Simulation summary

We ran HSEsol on L12 Zr3Al and found that its isotropic modulus of rigidity is 65.4 GPa, its Young's modulus of a randomly oriented polycrystal is 163 GPa, its isotropic Poisson ratio ν is 0.250, its C11 is 169 GPa, its C12 is 78.8 GPa and its C13 is 78.8 GPa. In the lab, Zr3Al (Pm-3m) shows a Young's modulus of 135 GPa (L1_2).

When L10 PtHg is calculated with revPBE+D3, the formation energy is -0.02 eV atom⁻¹.

When Pb3BiV3O12 (space group Cc) is calculated with LDA, the a is 10.571 angstrom, the b lattice parameter is 14.939 angstrom, the c lattice constant is 9.155 angstrom and the interaxial angle β is 125.28 deg.

We ran r²SCAN+rVV10 on pyrite-type osmium ditelluride and found that its a is 6.419 angstrom. Experiment gives OsTe2 (Pa-3) a = 6.369 Å (pyrite).